First-principles data

cubic IrFeTa6 in Pm-3, no. 200 by AM05 -> D(E) averaged from about 0.4 eV below to about 0.4 eV above E_F 0.636 states/eV per atom
tetragonal AgNi4La2P3 in P-4m2, no. 115, neutral Ag antisite on the Ni site (site 3 of 3), 30-atom simulation cell by BEEF-vdW -> D(E) averaged from about 0.4 eV below to about 0.4 eV above E_F 0.542 states/eV per atom